Simulation summary

[DFT (r2SCAN)] tetragonal Ce1 Fe1 Ge3 in No. 107, neutral Fe vacancy (V_Fe): change of the net moment by a vacancy = 0.16 μB
[DFT (r2SCAN)] tetragonal Al2 Cu5 Pt1 in No. 115, neutral Al vacancy (V_Al): change of the net moment by a vacancy = 0.00 μB
[DFT (r2SCAN)] monoclinic Ga4 In2 O9 in No. 12, neutral O vacancy (V_O): change of the net moment by a vacancy = 0.00 μB
[r2SCAN+rVV10] orthorhombic O6 Ta1 Tl1 W1 in No. 46, neutral W vacancy (V_W): change of the net moment by a vacancy = 0.00 μB
[DFT (r2SCAN)] tetragonal Fe1 O4 Ta1 in No. 109, neutral O vacancy (V_O): change of the net moment by a vacancy = 0.70 μB
[DFT (r2SCAN)] tetragonal Ca2 La1 N1 Sn1 in No. 123, neutral N vacancy (V_N): change of the net moment by a vacancy = 0.00 μB
[DFT (r2SCAN)] orthorhombic B4 La5 N9 in No. 57, neutral B vacancy (V_B): change of the net moment by a vacancy = 0.00 μB
[DFT (r2SCAN)] rhombohedral Ge1 Mg4 Si1 in No. 166, neutral Mg vacancy (V_Mg): change of the net moment by a vacancy = 0.00 μB
[DFT (r2SCAN)] monoclinic N6 Sr5 Ti2 in No. 15, neutral N vacancy (V_N): change of the net moment by a vacancy = 1 μB
[r2SCAN+rVV10] β-Ga₂Se₃, neutral Ga vacancy (V_Ga): change of the net moment by a vacancy = 0.88 μB
[DFT (r2SCAN)] hexagonal Er5 Ge3 N1 in No. 193, neutral N vacancy (V_N) (remark: 4f moments left out): change of the net moment by a vacancy = 0.00 μB
[DFT (r2SCAN)] monoclinic Ir1 O5 V1 in No. 15, neutral O vacancy (Vac_O): change of the net moment by a vacancy = 0.09 μB
[r2SCAN+rVV10] tetragonal Be1 Te4 Zn3 in No. 121, neutral Te vacancy (V_Te): change of the net moment by a vacancy = 0.00 μB
[DFT (r2SCAN)] tetragonal Mo3 O10 Sr4 in No. 139, neutral O vacancy (V_O): change of the net moment by a vacancy = 0.87 μB
[DFT (r2SCAN)] tetragonal Ni4 Si7 Ti4 in No. 139, neutral Ti vacancy (V_Ti): change of the net moment by a vacancy = 0.00 μB
[r2SCAN+rVV10] cubic Pb3 Sn1 Te4 in No. 221, neutral Te vacancy (V_Te): change of the net moment by a vacancy = 0.00 μB
[DFT (r2SCAN)] hexagonal Ba1 Pt5 in No. 191, neutral Pt vacancy (V_Pt): change of the net moment by a vacancy = 0.00 μB
[r2SCAN+U] scheelite GdVO₄, neutral O vacancy (Vac_O): change of the net moment by a vacancy = 2 μB
[r2SCAN+U] monoclinic Li4 Mn3 O16 Ti5 in No. 4, neutral O vacancy (V_O): change of the net moment by a vacancy = 0.00 μB
[DFT (r2SCAN)] monoclinic Mg1 Te3 Zn2 in No. 9, neutral Zn vacancy (V_Zn): change of the net moment by a vacancy = 0.00 μB
[hybrid DFT (HSE06)] monoclinic Ca1 Ge4 O9 in No. 5, neutral O vacancy (V_O): change of the net moment by a vacancy = 0.00 μB
[DFT (r2SCAN)] monoclinic Ba2 Fe2 Ge2 N1 in No. 12, neutral N vacancy (V_N): change of the net moment by a vacancy = 0.00 μB
[r2SCAN+rVV10] rhombohedral Ga1 Se1 Si1 in No. 166, neutral Se vacancy (V_Se): change of the net moment by a vacancy = 0.00 μB
[DFT (r2SCAN)] anti-CdI2-type Ta₂C, neutral C vacancy (V_C): change of the net moment by a vacancy = 0.00 μB